DFT results

compound	space group	functional	density [g/cm³]	energy above competing phases [meV/atom]	cohesive energy [eV/atom]	states at Fermi level [per eV per atom]
MgPt4Zn11	P4/mmm	r2SCAN	11.21	5	3.00	0.20